DFT results

Crystal  Symmetry  Theory  Formation energy [eV/atom]
orthorhombic SrRhSn₄  Cmcm, orthorhombic  r²SCAN+rVV10  -0.5
tetragonal Sc₄IrIn₃  P4/mmm, tetragonal  r²SCAN+rVV10  -0.7
monoclinic V₄As₃  C2/m, monoclinic  DFT-r2SCAN  -0.6
orthorhombic Nd₃Cu₄Sn₄  Immm, orthorhombic  DFT-r2SCAN  -0.6
triclinic In₉Sb₈N  P1, triclinic  DFT-r2SCAN  -0.1
triclinic Cs₈Sm₇GaGe₈Se₃₂  P1, triclinic  HSEsol  -1.2
monoclinic OsVTe₃  P2₁/m, monoclinic  r²SCAN+rVV10  -0.1
hexagonal Ti₇Co₃  P6₃mc, hexagonal  DFT-r2SCAN  -0.1
orthorhombic Pr₄Rh₃Cu  Pmm2, orthorhombic  r²SCAN+rVV10  -0.6
orthorhombic BaNd₂NiO₅  Immm, orthorhombic  DFT-r2SCAN  -2.9
Cu2Al2TeSe3  C2  DFT-r2SCAN  -0.7
cubic Rh₂HfSi  Fm-3m, cubic  DFT-r2SCAN  -0.8